Relaxed structures from a DFT study of interstitial H next to interstitial H in ZrSiO4 (I41/amd)

They can include metastable forms, forms that only their symmetry keeps from distorting, and reference structures, such as a clean host or a free molecule. Many lattices were held, and may come from another functional. Learned potentials proposed many of the starting structures, and made any amorphous part.

A supercell with the defect (2 H, 120 O, 30 Si and 30 Zr atoms, charge +1, net moment 1 μB), relaxed in HSE06:
182
Lattice="-9.9342 3.3114 -8.982 3.3114 9.9342 8.982 9.9342 -3.3114 -8.982" pbc="T T T"
O 0.004 0.45 -16.798
Si -0.003 1.663 -15.719
O -1.22 1.652 -14.641
O 1.211 1.66 -14.636
Zr -3.311 1.648 -14.219
O 3.303 -0.437 -13.795
O -0.021 3.754 -13.165
Zr -0.002 1.641 -12.738
O -2.09 1.647 -12.307
O -4.522 1.672 -12.314
O 2.08 1.658 -12.293
O 2.067 4.966 -11.651
Zr -0.043 4.961 -11.313
Zr 6.623 -1.661 -11.222
Si 3.291 1.641 -11.205
Si -3.31 1.658 -11.231
O 0.01 0.433 -10.802
O -6.626 2.884 -10.811
O -0.036 2.88 -10.818
O 3.284 0.385 -10.153
O -3.3 2.877 -10.154
O 3.274 2.8 -10.072
O 3.343 7.164 -10.144
Zr 3.389 5.026 -9.796
Si -0.04 1.652 -9.744
Si 6.615 1.66 -9.731
Zr -3.338 4.956 -9.732
O 5.402 -1.669 -9.312
O 7.834 -1.659 -9.315
O -5.407 4.962 -9.31
O -1.197 4.992 -9.347
H 1.334 3.6 -9.077
O 1.247 4.585 -9.097
O 5.391 1.641 -8.651
O 1.195 1.791 -8.669
O -1.232 1.633 -8.648
O 1.22 8.288 -8.648
Zr 3.307 1.515 -8.256
Zr 3.318 8.305 -8.259
Si 6.621 -1.665 -8.237
Zr -3.326 1.648 -8.23
Si -0.12 4.929 -8.161
Si -6.626 4.97 -8.231
O 3.297 -0.49 -7.825
O -3.299 3.746 -7.81
O -3.312 6.166 -7.812
O 3.269 6.199 -7.816
O 3.667 3.75 -7.672
H 4.647 3.626 -7.571
O 6.622 -0.446 -7.16
O -6.627 3.755 -7.15
O 6.474 3.763 -7.191
O -6.621 6.185 -7.153
O 0.015 6.178 -7.17
O -0.155 3.727 -7.094
O 6.689 6.192 -7.133
Zr -0.035 1.638 -6.708
Zr 6.634 1.626 -6.74
Si -3.324 4.958 -6.723
Si 3.329 5.091 -6.67
Zr 0.007 8.29 -6.74
O 2.1 1.674 -6.359
O -2.105 1.641 -6.304
O 4.526 1.601 -6.332
O -4.534 1.666 -6.316
O 8.71 1.673 -6.332
O -4.527 8.268 -6.312
O -2.09 8.261 -6.321
O 2.092 8.287 -6.318
O 4.529 8.264 -6.316
O 2.073 4.921 -5.69
O 8.719 4.942 -5.671
O -4.541 4.959 -5.647
O -2.111 4.982 -5.64
O 4.536 5.088 -5.605
Si 3.305 1.654 -5.255
Si 9.931 1.659 -5.264
Si -3.326 1.657 -5.231
Zr -6.632 4.971 -5.231
Zr -0.029 4.964 -5.204
Zr 6.642 4.985 -5.224
Si -3.306 8.271 -5.238
Si 3.308 8.277 -5.242
O 0.003 0.445 -4.824
O 6.626 0.437 -4.832
O 0.003 2.871 -4.81
O 6.602 2.872 -4.846
O -6.65 7.061 -4.828
O 0.006 7.058 -4.825
O 6.639 7.06 -4.813
O -0.001 9.493 -4.824
O 3.287 0.443 -4.172
O -3.319 2.872 -4.152
O 3.326 2.883 -4.189
O 9.923 2.87 -4.174
O -3.304 7.058 -4.157
O 3.283 7.058 -4.16
O -3.294 9.497 -4.17
O 3.321 9.492 -4.159
Si 6.601 1.659 -3.761
Si -6.643 8.28 -3.752
Si -0.003 1.656 -3.734
Zr -3.332 4.973 -3.729
Zr 3.318 4.966 -3.713
Zr 9.956 4.974 -3.748
Si 0.003 8.276 -3.745
Si 6.624 8.277 -3.741
O 7.857 4.936 -3.322
O -5.425 4.969 -3.303
O -1.221 4.972 -3.316
O 1.215 4.966 -3.326
O 5.42 4.95 -3.314
O -1.224 1.662 -2.666
O 1.218 1.674 -2.665
O 5.396 1.652 -2.672
O 7.827 1.664 -2.691
O 5.403 8.249 -2.668
O -5.389 8.283 -2.725
O -1.21 8.276 -2.666
O 1.224 8.282 -2.67
O 7.839 8.268 -2.66
Zr 3.299 1.652 -2.253
Zr -3.302 8.292 -2.251
Si 6.639 4.937 -2.244
Si 0 4.975 -2.242
Zr 3.313 8.269 -2.249
O 3.318 3.748 -1.831
O 9.993 3.699 -1.8
O -3.318 3.751 -1.821
O -3.325 6.191 -1.819
O 3.318 6.175 -1.826
O 9.931 6.154 -1.836
O -3.285 10.393 -1.846
O 6.632 3.723 -1.166
O -0.005 3.762 -1.164
O 0.012 6.19 -1.168
O 6.639 6.153 -1.169
O -0.003 10.377 -1.169
Zr 6.625 8.221 -0.765
Zr 0.022 8.284 -0.755
Si -3.308 11.598 -0.754
Zr 0 1.678 -0.742
Si 9.946 4.945 -0.749
Si 3.32 4.959 -0.744
O -4.438 8.391 -0.355
O 2.096 1.669 -0.33
O -2.03 8.258 -0.309
O 2.109 8.28 -0.335
O 4.539 8.261 -0.333
O 8.724 4.941 0.324
O -2.107 4.982 0.336
O 2.101 4.963 0.328
O 4.537 4.957 0.33
O -4.515 11.599 0.336
O -2.089 11.599 0.324
Zr 0.006 4.978 0.739
Si -3.259 8.321 0.739
Si 3.323 8.272 0.745
Zr 6.631 4.94 0.755
O -0.009 2.885 1.174
O 6.633 7.025 1.166
O 0.026 7.06 1.168
O 0.013 9.499 1.171
O 3.313 7.062 1.826
O 9.93 7.058 1.827
O 3.338 9.503 1.811
Zr 3.315 4.964 2.244
Si 6.626 8.231 2.249
Si 0.011 8.277 2.241
Zr -3.313 11.603 2.249
O 1.214 4.968 2.651
O 1.221 8.289 3.328
O 5.408 8.255 3.316
O 7.844 8.271 3.317
Zr 3.319 8.272 3.742
O 3.285 6.187 4.153
O -0.016 10.369 4.824
Zr 6.627 8.279 5.236
O 2.103 8.307 5.65
O 4.533 8.315 5.637
Si 3.325 8.339 6.727
O 3.317 9.563 7.798
